{"formula": "CrNi₆Sb (chromium nickel antimonide)", "sg": "P4/mmm, #123", "case": "+0.8% strain applied along the [110] axis", "xc": "MACE-MPA-0 (machine-learned potential)", "volume [Å³ per atom]": 12.1}
{"formula": "YTiMoIr2", "sg": "I-4m2", "xc": "r2SCAN", "density [g/cm³]": 10.66, "mean distance to the nearest neighbour [Å]": 2.673, "lattice constant a [Å]": 4.304, "lattice constant c [Å]": 10.38, "mean distance from the Mo site to its 4 nearest neighbours [Å]": 2.515}
{"formula": "C₁₈H₁₆N₂O₄", "sg": "P1̄, #2", "case": "at 4.5 GPa", "xc": "r2SCAN+D3(BJ)-ATM", "mean electron effective mass [electron masses]": 2.40}
{"formula": "LuInCr₂O₈ (lutetium indium chromium oxide)", "sg": "P3̄m1, #164", "xc": "SevenNet-l3i5 (machine-learned potential)", "remark": "without LO-TO splitting", "highest zone-center phonon frequency [cm⁻¹]": 1016}
{"formula": "GaAl6Sb4As3", "sg": "R3m", "xc": "PBEsol", "remark": "doubtful: the gap is so narrow that the bands may be inverted", "hole mass (harmonic mean over directions) [m_e]": 0.162}
{"formula": "Sn₂ZrPbO₆ (tin zirconium lead oxide)", "sg": "P4mm, #99", "case": "at 5 GPa", "xc": "HSE06", "mean electron effective mass [electron masses]": 0.32}
{"formula": "Ba₃Y₄O₉ (barium yttrium oxide)", "sg": "R3, #146", "case": "(101̄0) biaxial strain, ε = +1%", "xc": "PBEsol", "mean electron effective mass [electron masses]": 0.52}
{"formula": "cubic ZrO₂", "sg": "Fm3̄m, #225", "xc": "PBEsol+SOC", "theoretical band gap [eV]": 3.32, "lab value": "band gap 5.8 eV (cubic fluorite, indirect)"}